Simulation summary

CaZrO3 with the perovskite structure, (001) film at 0% biaxial strain, space group Pnma, pseudocubic axes a ≤ b, single domain at 0 K and fixed strain by PBEsol (remark: not checked against measurements) => smallest principal static dielectric constant εs,min 30.6, second-largest eigenvalue of the total (electronic + ionic) dielectric tensor 33.1, largest eigenvalue of the static dielectric tensor 59.4